Simulation summary

We ran HISS on H interstitial in amorphous In-Ga-Zn-O (In:Ga:Zn = 1:2:1) (E_F at the CBM, referenced to ½H2) (remark: a learned potential made the glass; the activation energy is too high, to judge by measurements) and found that its sample-to-sample standard deviation of the sum of the lowest formation energy and the long-range migration barrier, charge state +1 is 0.16 eV.